First-principles data

| compound | symmetry | case | method | result |
|---|---|---|---|---|
| AlCuIrMg | F4̄3m, no. 216 | Ru on the Ir site (Ru_Ir), 1 of 8 replaced | SevenNet-l3i5 (machine-learned potential) | substitutional energy 0.83 eV |
| AuIn₂ | P31m, no. 157 | Pt on the Au site (Pt_Au) (site 1 of 2), 1 of 9 replaced | optB88-vdW | DOS near E_F (about ±0.4 eV) 0.411 states/eV per atom |